According to r2SCAN, Ba1 Mo2 O6 Sr1 in P4/mmm has a bulk modulus of 186 GPa.
At the r2SCAN level, Rh2MnSi in Fm-3m shows a bulk modulus of 229 GPa.
According to PBE, B2 Ru1 Tb1 in Pnma has a bulk modulus of 183 GPa.
According to r2SCAN, IrZn in R-3m has a bulk modulus of 233 GPa.
According to r2SCAN, La2Ni5B4 in C2/m has a bulk modulus of 147 GPa.
At the r2SCAN level, Cr1 Si1 Ti1 in P4/nmm shows a bulk modulus of 129 GPa.
At the r²SCAN+U level, Al3 Co3 Cr2 O12 in P21 shows a bulk modulus of 202 GPa.
At the r2SCAN level, LaRhAl4Si2 in P4/mmm shows a bulk modulus of 106 GPa.
At the r²SCAN+rVV10 level, K1 Pb2 Rb1 S3 in Cc shows a bulk modulus of 20 GPa.
At the r2SCAN level, Mg1 Nb5 Zr4 in P4/mmm shows a bulk modulus of 103 GPa.
At the r2SCAN level, Gd1 Pd2 Si2 in I4/mmm shows a bulk modulus of 139 GPa.
At the r2SCAN level, Be3 Mo1 in R-3m shows a bulk modulus of 184 GPa.
At the r²SCAN+rVV10 level, Cl2 F2 Th1 in I4/m shows a bulk modulus of 31 GPa.
According to PBE, N3 Nb2 Re2 in P63/mmc has a bulk modulus of 345 GPa.
According to r2SCAN, Cr1 N6 P2 Si1 in Cm has a bulk modulus of 261 GPa.
At the r²SCAN+rVV10 level, N1 Pa1 S1 in P4/nmm (no spin) shows a bulk modulus of 163 GPa.
According to PBE, Mg3Pd in Pnma has a bulk modulus of 55 GPa.
According to r2SCAN, WMoCr2Rh6 in P21/m has a bulk modulus of 245 GPa.
According to PBE, B6 Ta2 Tb1 in P6/mmm has a bulk modulus of 253 GPa.
According to r2SCAN, Al3 Ca1 in Pm-3m (no spin) has a bulk modulus of 61 GPa.
According to PBE, B2 Ir3 Li2 in Pbam has a bulk modulus of 191 GPa.
According to r2SCAN, Al2 C4 Gd1 Si2 in P-3m1 has a bulk modulus of 184 GPa.
At the r2SCAN level, Zr2Ir2PbBi in P-4m2 shows a bulk modulus of 143 GPa.
At the r2SCAN level, Cs2AgAs in Cmcm shows a bulk modulus of 18 GPa.
At the r2SCAN level, Ge1 Sb1 Zr1 in P4/nmm shows a bulk modulus of 105 GPa.
At the PBE level, C4 Os1 Sc3 in Immm shows a bulk modulus of 191 GPa.
At the r2SCAN level, Hg1 P1 Pd5 in P4/mmm shows a bulk modulus of 164 GPa.
At the PBE level, Be2 H2 Tb1 in P-3m1 shows a bulk modulus of 83 GPa.
At the r2SCAN level, K1 Na1 S1 in P4/nmm shows a bulk modulus of 26 GPa.
According to r2SCAN, LiEu2CuSb2 in Pmmn has a bulk modulus of 44 GPa.
According to r2SCAN, aluminum tetraoxycarbide in Cmc21 has a bulk modulus of 148 GPa.
At the r²SCAN+rVV10 level, Cs1 Te4 Tl3 in I422 shows a bulk modulus of 21 GPa.